Simulation summary

transition state of the gas-phase reaction Mo(cyclo[CH2CHCHCHCHCHCH])(CO)2 + SiH3NHSiH3 → MoH(cyclo[CH2CHCHCHCHCHCH])(N(SiH3)2)(CO)2, singlet path; second reactant: a molecular model of an imide bridge; surface modeled: silicon nitride / ωB97X-D3(BJ) / H-N distance (breaking bond): 1.59 angstrom / H–N Mayer BO (bond being broken): 0.14 / r(Mo–H) for the bond being formed: 1.67 angstrom / forming-bond Mo-H Mayer BO: 0.63 / r(Mo–N) for the bond being formed: 2.23 angstrom / forming-bond Mo-N Mayer BO: 0.44
transition state of the gas-phase reaction Ru(cyclo[CHCHCHCHN])(EtCp) + C6H5OH → Ru(OC6H5)(EtCp) + cyclo[CHCHCHCHNH], singlet path; second reactant: a molecular model of a phenolic hydroxyl; surface modeled: an oxidised carbon mask, or a resist / ωB97X-D3(BJ) / r(H–N) for the bond being formed: 1.21 angstrom / forming-bond H-N Mayer BO: 0.59
the gas-phase reaction MoOF4 + Si(NH2)4 → Mo(NHSi(NH2)3)(OH)F4, second reactant: a molecular model of an amino group; surface modeled: silicon nitride / ωB97X-V (remark: a species has a lower, rearranged form) / separation in the product of the hydrogen and nitrogen atoms whose bond was cleaved: 2.61 angstrom / Mayer bond order (MBO) of the cleaved H–N bond in the product: 0.00 / length of the newly formed Mo–N bond in the product: 1.93 angstrom / Mayer bond index for the Mo-N bond formed in the product: 1.20 / length of the newly formed H–O bond in the product: 1.05 angstrom / Mayer bond index for the H-O bond formed in the product: 0.76
transition state of the gas-phase reaction Si(CH3)3(N(CH3)2) + cyclo[NHSiH2NHSiH2] → Si(CH3)3(cyclo[NSiH2NHSiH2]) + HN(CH3)2, singlet path; second reactant: a molecular model of a silazane ring of two Si; surface modeled: silicon nitride / ωB97X-D3(BJ) / r(H–N) for the bond being formed: 1.08 angstrom / forming-bond H-N Mayer BO: 0.74
gas-phase reaction HN(CH3)2 + cyclo[OSiH2OSiH2OSiH2OSiH2] → CH3N(CH3)SiH2OSiH2OSiH2OSiH2OH, second reactant: a molecular model of a siloxane ring of four Si; surface modeled: silica / ωB97X-D3(BJ) / r(H–N) of the reacting bond in the first reactant: 1.01 angstrom / H-N Mayer BO (reacting bond, reactant 1): 0.98 / internuclear distance of the reacting Si–O bond in the second reactant: 1.63 angstrom / Si–O Mayer bond order in the second reactant (reacting bond): 1.12 / Hirshfeld atomic charge of Si at the reaction center in reactant 2: 0.5 e
bimolecular gas-phase addition step N<sub>2</sub>H<sub>4</sub> + MoO<sub>2</sub>Br<sub>2</sub> → MoO(NH<sub>2</sub>NH)(OH)Br<sub>2</sub> / ωB97X-D3(BJ) / separation in the product of the hydrogen and nitrogen atoms whose bond was cleaved: 4.06 angstrom / Mayer bond order (MBO) of the cleaved H–N bond in the product: 0.00 / length of the newly formed Mo–N bond in the product: 1.96 angstrom / Mayer bond index for the Mo-N bond formed in the product: 1.53 / length of the newly formed H–O bond in the product: 0.97 angstrom / Mayer bond index for the H-O bond formed in the product: 0.93
product complex of the gas-phase protolysis Cu(iPr-amd) + HI → CuI + HiPr-amd, singlet; HiPr-amd: N,N'-diisopropylacetamidine, iPr-amd: N,N'-diisopropylacetamidinate / ωB97X-D3(BJ) / r_H–N (bond formed during the reaction): 1.01 angstrom / Mayer bond order (MBO) of the H–N bond created during the reaction: 0.98
the reactant complex of the gas-phase reaction MoOF4 + cyclo[NHSiH2NHSiH2] → Mo(cyclo[NSiH2NHSiH2])(OH)F4, singlet; second reactant: a molecular model of a silazane ring of two Si; surface modeled: silicon nitride / ωB97X-D3(BJ) / interatomic distance R(H-N) for the bond cleaved during the reaction: 1.02 angstrom / Mayer bond order (MBO) of the H–N bond cleaved during the reaction: 0.91 / r_Mo–N (bond formed during the reaction): 2.21 angstrom / Mayer bond order (MBO) of the Mo–N bond created during the reaction: 0.55 / r_H–O (bond formed during the reaction): 2.46 angstrom / Mayer bond order (MBO) of the H–O bond created during the reaction: 0.00
reactant complex of the gas-phase silylation Cu(Me-amd) + SiH4 → Cu(SiH3) + HMe-amd, singlet; HMe-amd: N,N'-dimethylacetamidine, Me-amd: N,N'-dimethylacetamidinate / ωB97X-D3(BJ) / r_H–N (bond formed during the reaction): 3.30 angstrom / Mayer bond order (MBO) of the H–N bond created during the reaction: 0.00
transition state of the gas-phase reaction Ti(N(CH3)2)4 + C6H5OH → Ti(OC6H5)(N(CH3)2)3 + HN(CH3)2, singlet path; second reactant: a molecular model of a phenolic hydroxyl; surface modeled: an oxidised carbon mask, or a resist / ωB97X-D3(BJ) / r(H–N) for the bond being formed: 1.41 angstrom / forming-bond H-N Mayer BO: 0.30
gas-phase reaction NH3 + cyclo[OSiH2OSiH2OSiH2OSiH2] → NH2SiH2OSiH2OSiH2OSiH2OH, second reactant: a molecular model of a siloxane ring of four Si; surface modeled: silica / ωB97X-D3(BJ) / separation in the product of the hydrogen and nitrogen atoms whose bond was cleaved: 4.11 angstrom / Mayer bond order (MBO) of the cleaved H–N bond in the product: 0.00 / length of the newly formed H–O bond in the product: 0.97 angstrom / Mayer bond index for the H-O bond formed in the product: 0.91 / length of the newly formed Si–N bond in the product: 1.70 angstrom / Mayer bond index for the Si-N bond formed in the product: 1.23
product complex of the gas-phase reaction Si(CH3)3(N(CH3)2) + Si(NH2)(OSiH3)3 → Si(CH3)3(NHSi(OSiH3)3) + HN(CH3)2, singlet; second reactant: a molecular model of an amino group on oxide; surface modeled: silicon oxynitride / ωB97X-D3(BJ) / r_H–N (bond formed during the reaction): 1.01 angstrom / Mayer bond order (MBO) of the H–N bond created during the reaction: 0.97
the reactant complex of the gas-phase addition MoO2Cl2 + NH3 → Mo(NH2O)(OH)Cl2, singlet / ωB97X-D3(BJ) / interatomic distance R(H-N) for the bond cleaved during the reaction: 1.02 angstrom / Mayer bond order (MBO) of the H–N bond cleaved during the reaction: 0.96 / r_H–O (bond formed during the reaction): 2.81 angstrom / Mayer bond order (MBO) of the H–O bond created during the reaction: 0.00 / r_N–O (bond formed during the reaction): 2.69 angstrom / Mayer bond order (MBO) of the N–O bond created during the reaction: 0.00
bimolecular gas-phase addition step NH<sub>3</sub> + RuO<sub>4</sub> → RuO<sub>3</sub>(NH<sub>2</sub>)(OH) / ωB97X-D3(BJ) (remark: a species has a lower, rearranged form) / separation in the product of the hydrogen and nitrogen atoms whose bond was cleaved: 3.15 angstrom / Mayer bond order (MBO) of the cleaved H–N bond in the product: 0.00 / length of the newly formed Ru–N bond in the product: 1.91 angstrom / Mayer bond index for the Ru-N bond formed in the product: 1.10 / length of the newly formed H–O bond in the product: 0.97 angstrom / Mayer bond index for the H-O bond formed in the product: 0.95
product complex of the gas-phase protolysis Rh(Me-amd)(CO)2 + HCl → RhCl(CO)2 + HMe-amd, singlet; HMe-amd: N,N'-dimethylacetamidine, Me-amd: N,N'-dimethylacetamidinate / ωB97X-D3(BJ) / r_H–N (bond formed during the reaction): 1.01 angstrom / Mayer bond order (MBO) of the H–N bond created during the reaction: 0.93
the transition state of the gas-phase silylation Mo(N(CH3)2)4 + SiH4 → Mo(N(CH3)2)3(SiH3) + HN(CH3)2, triplet path / ωB97X-D3(BJ) / r(H–N) for the bond being formed: 1.41 angstrom / forming-bond H-N Mayer BO: 0.24